Computed values

MgAg2Al2 in C2/m, at 1.5 gigapascals by r2SCAN meta-GGA → lowest optical phonon at the zone centre (negative if imaginary) 69.10 cm⁻¹
ScIn2Ga2N5 in Imm2 by HSE06 hybrid DFT → volume 13.5 Å³ per atom
Ba3SrCa2F6 in C2/m by r²SCAN+SOC → energy of formation -3.11 eV per atom
Mg2ZnIn in Cmmm by PET-OMat-S (machine-learned potential) → volume 21.0 Å³ per atom
HfFe5 in F-43m, +1.2% uniaxial strain parallel to [110] by PBEsol+DMFT → largest lasting moment of a d shell in the paramagnet 2.514 μB, largest instantaneous moment of a d shell 2.756 μB
NaTlCdS2 in C2/m by optB88-vdW → calculated band gap 1.24 eV
SrAgP in P63/mmc by HSE06 hybrid DFT → calculated band gap 0.93 eV
TaRuCoMg in F-43m by r2SCAN meta-GGA → density 10.66 g/cm³, mean distance to the nearest neighbour 2.643 Å, lattice constant a 6.105 Å, mean distance from the Mg site to its 8 nearest neighbours 2.643 Å
HfNiBi in F-43m, (110)-plane biaxial strain: +1.5% by SCAN → density of states within about 0.2 eV of the Fermi level 0.582 states/eV per atom, mean Fermi velocity 4.881 10⁵ m/s
CaAgCl3 in P-31m by r²SCAN+D4 → mean electronic relative permittivity 3.084, long-wavelength refractive index (mean over directions) 1.756, birefringence (extraordinary less ordinary index) -0.065
BiSb3 in R-3m by optB88-vdW → volume 35.5 Å³ per atom
Sc3Te2Se in P-3m1, -1.5% uniaxial strain parallel to [0001] by SCAN → calculated band gap 0.00 eV
1T-hafnium disulfide in P-3m1, (0001)-plane biaxial strain: +1.5% by r²SCAN+rVV10 → volume 22.8 Å³ per atom
MgCd2HgSSe3 in Pm by DFT-LDA → volume 25.8 Å³ per atom
Mg3Hg3S4Se2 in P3m1 by vdW-DF3-opt2 → volume 25.4 Å³ per atom
In2GeS in I-42d by HSE06 hybrid DFT → energy of formation -0.29 eV per atom
Pb3Ge2Se2Te3 in R3m by DFT (PBEsol) → volume 28.4 Å³ per atom
Zr2Ir3Cd2 in R-3m by HSE06 hybrid DFT → elastic constant C33 220.5 GPa, elastic constant C44 30.16 GPa, Poisson's ratio (Hill average) 0.355, longitudinal speed of sound in a polycrystal 4.109 km/s, transverse speed of sound in a polycrystal 1.951 km/s, elastic Debye temperature 245.8 K
CdInBiTe in R3m by r²SCAN0 (remark: doubtful: the k-mesh, or the interpolation on it, may be too coarse) → calculated band gap 0.45 eV
La2TiInO6 in R-3 by MS-PBEl → hole mass (harmonic mean over directions) 5.513 m_e, largest spin moment on one atom 0.790 μB
CaLa2InO in P4/mmm by r2SCAN meta-GGA → lattice constant a 5.084 Å, lattice constant c 4.900 Å, density 5.881 g/cm³, mean distance to the nearest neighbour 2.703 Å, mean distance from O to its 6 nearest neighbours 2.512 Å
ZrNbSn in I4/mmm, (110)-plane biaxial strain: +2% by r²SCAN+D3(BJ)-ATM → volume 21.7 Å³ per atom
SrAgZn2Sn in Imm2 by r²SCAN+rVV10+SOC → calculated band gap 0.00 eV
AgCuCdGeSe2S2 in C2 by r2SCAN meta-GGA → energy of formation -0.44 eV per atom
gallium niobate in C2/m by r2SCAN meta-GGA → mean distance from the Ga site to its 6 nearest neighbours 1.986 Å
CsK3H4 in I4/mmm, (001)-plane biaxial strain: +2.4% by r²SCAN+D3(BJ) → volume 25.8 Å³ per atom
chalcopyrite Ga2AsP by DFT-LDA → volume 21.2 Å³ per atom
Mg2NH in R-3m by HSE06+BSE → refractive index at 589 nm with excitons 2.314
AuGaSe2 in P42/m, +1% biaxial strain in the (110) plane by PET-OMat-S (machine-learned potential) → lowest optical phonon at the zone centre (negative if imaginary) 40.60 cm⁻¹
Ti4Zn in I4/mmm, (100)-plane biaxial strain: -2.4% by DFT-LDA → density of states within about 0.2 eV of the Fermi level 1.298 states/eV per atom
Tl4SbPBi2 in I-4, in the unit cell of In4SbPBi2 by r²SCAN+SOC → calculated band gap 0.00 eV
LiNbOsSi in F-43m by MACE-MPA-0+D3(BJ) (machine-learned potential) → volume 13.5 Å³ per atom